Simulation summary

bare (0001) face of ruthenium, bis(ethylcyclopentadienyl)ruthenium adsorbed on a full inhibitor layer of (diethylamino)trimethylsilane (bound by SiMe3(NEt2) → SiC7H18N* + ½ H2; 1.9 per nm²), cell footprint 1.57 nm², gas pressure set to 10 Pa by transition-state theory on rev-vdW-DF2//r2SCAN+rVV10 (remark: not checked against measurements; with estimated vibrations) -> log10 of the fractional coverage of physisorbed or chemisorbed intact molecules in equilibrium with the gas at 250 °C, not counting reactions -9.9